First-principles data

GGA-PBEsol predicts that MnAs2O6 [P-31m] has a maximum site-projected spin moment of 4.396 μB. PBEsol+D3(BJ) predicts that neutral Al_Ga in GaAl2N3 [P3m1] (24-atom supercell under +2% (0001) biaxial strain ({111} of the parent cubic lattice), pure-element chemical potentials) (remark: doubtful: it includes the strain energy of another functional's geometry) has a formation enthalpy of -1.60 eV. optB88-vdW predicts that the (110) surface of rutile-type RhO2 (slab thickness = 12.7 Å) has a work function φ of 6.84 eV. LDA gives the (110) surface of Pd [Fm-3m] (9.6 Å film) (remark: doubtful: it includes the strain energy of another functional's geometry) a surface energy per unit area of 2.21 J m⁻². In the lab, Pd (fcc, Fm-3m) shows a mean surface energy of 2.1 J/m². r²SCAN predicts that the (010) surface of HfMoAs2 [Imm2] (slab thickness = 3.5 Å) (remark: doubtful: it includes the strain energy of another functional's geometry) has a surface energy per unit area of 1.63 J m⁻². TPSS predicts that neutral v_Ta in TaMo2CrN4 [P-6m2] (32-atom supercell) (remark: doubtful: the average over energy may be far from the value at the Fermi level itself, and can even change the other way) has a DOS within ~0.4 eV of E_F of 0.562 states/eV per atom. GGA-PBE predicts that Mo_Sb (site 3 of 3) in BiSbTe2 [P3m1] (1 out of 9) (remark: doubtful) has a total spin magnetic moment of the cell of 3.061 μB. r²SCAN gives a neutral In vacancy (site 1 of 2) in In2GaSb3 [P3m1] (24-atom cell) an average outward breathing displacement of the defect's nearest neighbours of -0.337 Å and a maximum atomic displacement in the host lattice of 0.397 Å. r²SCAN predicts that the (111) surface of Li3As [Pm-3m] (slab thickness = 6.8 Å) has an electron affinity of 3.79 eV. GGA-PBEsol predicts that the (100) surface of marcasite-type RuAs2 [Pnnm] (8.1 Å film) has a mean nearest-neighbour distance of 2.391 Å, a z_max − z_min of the slab's atomic positions of 7.306 Å and a shortest interatomic contact of 2.361 Å. GGA-PBE gives a neutral As vacancy (site 2 of 6) in GaAl3B2As6 [Cm] (36-atom cell) (remark: doubtful) a total spin magnetic moment of the cell of 0.225 μB and a maximum site-projected spin moment of 0.016 μB. GGA-PBEsol predicts that Al_Zn (site 2 of 3) in 6H-ZnS (1 out of 18) (remark: doubtful) has a c-axis length of 18.65 Å. GGA-PBE gives CoSnO3 [R-3] a magnetic moment of 0.60 μB/atom. PBE+D3(BJ) gives BeBrCl [Ima2] a heat of formation of -1.33 eV/atom. r²SCAN gives HfZrTiGeO8 [P222] a heat of formation of -3.22 eV/atom. GGA-PBE gives a neutral Se vacancy (next to 3 Bi and 3 Sb) in a sheet of Bi2Sb2Se3Te3 (20-atom cell) a vertical distance between the top and bottom atoms of 7.868 Å, an average outward breathing displacement of the defect's nearest neighbours of -0.021 Å and a maximum atomic displacement in the host lattice of 0.603 Å.